crystal; space group; method; atomic volume [Å3/atom]
Ga2Hg2Sr; P4/nmm, #129; DFT-r2SCAN; 23.8
La3B2C2N2; C2/m, #12; MACE-MPA-0 (machine-learned potential); 16.0
Ca4Se3; R-3m, #166; r²SCAN+D3(BJ); 28.5
Zn2Au2Ba3P4; P-3m1, #164; DFT-PBEsol; 23.7